Calculations on an N atom (in C8H26HfN4; bonded to 2 C and Hf; one of 2 alike) of reacted Hf(NMe2)4 (turned into C8H26HfN4 (with H2 from the slab, on O)) on hydroxylated monoclinic ZrO2(001) surface (7.5 bridging OH/nm²) (coverage = 0.93/nm2) with r²SCAN ΔSCF on r²SCAN+rVV10 geometries (remark: its lab check passed, but had no case like this; other products may be lower) yield a core-level N 1s binding energy (from the vacuum level of the adsorbate-free surface, calibrated to one measured line) of 402.65 eV. Calculations on an N atom (in C4H13N2Si; bonded to 2 C and Si) of the adsorbed product of the step O-H* + SiH(NMe2)3 → O-SiH(NMe2)2* + HNMe2 on Ge(100)-(2×1) with every dimer capped by one OH and one H, the OH groups aligned on one side of the row (coverage = 0.78/nm2) with r²SCAN ΔSCF on r²SCAN+rVV10 geometries (remark: its lab check passed, but had no case like this; the product may have lower forms) yield a core-level N 1s binding energy (from the vacuum level of the adsorbate-free surface, calibrated to one measured line) of 403.00 eV. Calculations on a surface N atom (bonded to 2 H, and to O of the adsorbate; 1.2 Å above the adsorbate-free surface's top heavy atom) beside reacted atomic O (turned into H2NO (with NH2 from the slab, on Hf)) on aminated monoclinic HfO2(001) slab with 3.8 NH2 and 3.8 OH per nm², both in bridge sites (coverage = 0.95/nm2) with r²SCAN ΔSCF on r²SCAN+rVV10 geometries (remark: its lab check passed, but had no case like this; the surface is metastable, as it has a lower form; other products may be lower) yield a core-level N 1s binding energy (from the vacuum level of the adsorbate-free surface, calibrated to one measured line) of 404.71 eV. With PBEsol ΔSCF on r²SCAN+rVV10 geometries, we obtain for an N atom (bonded to 2 C and Si, and to Si of the surface) of intact adsorbed SiH2(NEt2)2 on dried a-SiO2 with strained, exposed Si atoms and 1.4 free OH groups per nm² (coverage = 0.69/nm2) (remark: its lab check passed, but had no case like this; one small patch, and a learned potential made the glass; the surface is metastable, as it has a lower form; at best metastable, as a reacted form is lower) a core-level N 1s binding energy (from the vacuum level of the adsorbate-free surface, calibrated to one measured line) of 405.93 eV. With PBEsol ΔSCF on r²SCAN+rVV10 geometries, we obtain for an N atom (in a molecule with no bond to the surface; bonded to H, N and C) of intact adsorbed benzotriazole on Si(100)-(2×1) with every dimer capped by one OH and one H, the OH groups aligned on one side of the row (coverage = 0.85/nm2) (remark: its lab check passed, but had no case like this; the surface is metastable, as it has a lower form; less sure, as electrons probably drifted into a level that the hole pulls down) a core-level N 1s binding energy (from the vacuum level of the adsorbate-free surface, calibrated to one measured line) of 406.42 eV. Calculations on a surface N atom (bonded to 3 Ti, and to Al of the adsorbate; level with the adsorbate-free surface's top heavy atom) beside intact adsorbed AlMe2Cl on fully NH-covered TiN(111), with NH on the N sites that continue the bulk lattice (coverage = 1.08/nm2) with RPBE ΔSCF on r²SCAN+rVV10 geometries (remark: its lab check passed, but had no case like this; an idealized termination; a bond of the surface opens) yield a core-level N 1s binding energy (from the Fermi level, calibrated to one measured line) of 395.87 eV and a core-level N 1s binding-energy shift (relative to the substrate's own line) of -1.35 eV. Calculations on a surface N atom (bonded to 2 Si, and to C of the adsorbate; 0.2 Å below the adsorbate-free surface's top heavy atom) beside intact adsorbed HCOOH on pristine β-Si3N4(0001) (coverage = 0.67/nm2) with PBEsol ΔSCF on r²SCAN+rVV10 geometries (remark: its lab check passed, but had no case like this; the surface is metastable, as it has a lower form; at best metastable, as a reacted form is lower) yield a core-level N 1s binding energy (from the vacuum level of the adsorbate-free surface, calibrated to one measured line) of 404.01 eV and a core-level N 1s binding-energy shift (relative to the substrate's own line) of 1.19 eV.